First-principles data

Compound, Symmetry, Case, Method, Result
Y3ScAl8(10-11) surface, "R3m, rhombohedral", "half a plane of Al termination above Y, 3 Al and Sc", r2SCAN meta-GGA, WF 3.6 eV
Zn3Se2S, Cc, "Li on Zn's site, site 4a at 0 0.08 0, in the growth that favours it most", r2SCAN with HSE06 band edges, ΔHf (EF = E_VBM + Eg/2) -0.08 eV